Calculated properties

| Compound | Space group | Method | Magnetization M [μB per atom] |
|---|---|---|---|
| calcium magnesium phosphide (Ca2MgP2) | Cmc21, No. 36 | DFT-r2SCAN | 0.00 |